formula & symmetry & theory & volume [Å³ per atom] \\
\hline
MgSeO3·6H2O & R3 & r²SCAN+rVV10 & 8.6 \\